Formula, Symmetry, Functional, Result
MgRuO4, Pnc2, r²SCAN, ruthenium 4d occupation number per atom 5.4; normalized first moment of the occupied Ru 4d projected density of states about E_F -4.86 eV; oxygen 2p occupation number per atom 4.9; normalized first moment of the occupied O 2p projected density of states about E_F -3.42 eV
LiBa2Ag4Al5, Amm2, r²SCAN, barium 5p occupation number per atom 6.0; normalized first moment of the occupied Ba 5p projected density of states about E_F -13.93 eV; silver 4d occupation number per atom 9.8; normalized first moment of the occupied Ag 4d projected density of states about E_F -5.39 eV; aluminum 3p occupation number per atom 2.7; normalized first moment of the occupied Al 3p projected density of states about E_F -2.77 eV
V2Ru5GaB2, P4/mbm, r²SCAN, vanadium 3d occupation number per atom 3.7; normalized first moment of the occupied V 3d projected density of states about E_F -1.98 eV; ruthenium 4d occupation number per atom 7.3; normalized first moment of the occupied Ru 4d projected density of states about E_F -2.94 eV; gallium 4s occupation number per atom 1.0; normalized first moment of the occupied Ga 4s projected density of states about E_F -7.56 eV
NdAuSn, P6_3mc, r²SCAN, tin 5p occupation number per atom 3.1; normalized first moment of the occupied Sn 5p projected density of states about E_F -2.91 eV
LaFeAl, C2/m, r²SCAN, lanthanum 5d occupation number per atom 2.4; normalized first moment of the occupied La 5d projected density of states about E_F -2.02 eV; lanthanum 4f occupation number per atom 0.2; normalized first moment of the occupied La 4f projected density of states about E_F -1.37 eV; iron 3d occupation number per atom 6.8; normalized first moment of the occupied Fe 3d projected density of states about E_F -2.28 eV
X1-lanthanum oxyorthosilicate, -, r²SCAN, oxygen 2p occupation number per atom 4.9; band center ε_2p − E_VBM of occupied O states -1.77 eV
(H3O)2SnF6·2H2O, P2_1/c, r2SCAN+rVV10, hydrogen 1s occupation number per atom 0.4; band center ε_1s − E_VBM of occupied H states -6.20 eV; fluorine 2p occupation number per atom 5.6; band center ε_2p − E_VBM of occupied F states -1.80 eV
Co2PdSe6, C2/m, r2SCAN+rVV10, cobalt 3d occupation number per atom 7.7; normalized first moment of the occupied Co 3d projected density of states about E_F -1.64 eV; palladium 4d occupation number per atom 8.7; normalized first moment of the occupied Pd 4d projected density of states about E_F -3.89 eV; selenium 4p occupation number per atom 4.3; normalized first moment of the occupied Se 4p projected density of states about E_F -3.45 eV